First-principles data

At the DFT-PBE level, rhombohedral Pb2HfTiO6 (R3m) shows a mean electron mass of 1.38 electron masses. According to GFN1-xTB (tight binding), MoWS4 (C2/m) (remark: doubtful) has a mean electron mass of 1.33 electron masses. According to GFN1-xTB (tight binding), monoclinic WMoS2Se2 (Pm) (-3% biaxial strain in the (001) plane) (remark: doubtful: it relaxed to a cell whose proportions differ from the given one's by over 8%) has a mean electron mass of 0.63 electron masses. According to DFT-PBE, rhombohedral SnZn4S3Se2 (R3m) has a mean electron mass of 0.82 electron masses.